Compound; Symmetry; Theory; Electron density of states mass [m_e]; Effective density of conduction states at 300 K [per cm³]; Distance to the next conduction band [eV]; Hole mass [m_e]; Hole density of states mass [m_e]; Effective density of valence states at 300 K [per cm³]
MgCd2S3; Cmc21; r²SCAN; 0.22; 2.7e+18; 1.34; 1.6; 2.6; 1.1e+20